Simulation summary

r2SCAN+U gives CuRb4Si2O7 [P-1] a net spin moment of 0.0 μB/atom.
HSEsol predicts that PdBa4O6 [R-3c] has a net spin moment of 0.0 μB/atom.